DFT results

Compound & Space group & Functional & Calculated band-gap energy [eV] \\
\hline
barium titanium oxide (Ba4Ti11O26) & P1 & r2SCANh & 3.9 \\
silver zinc aluminum telluride (AgZn2AlTe4) & I-42m & hybrid DFT (HSE06) & 2.0 \\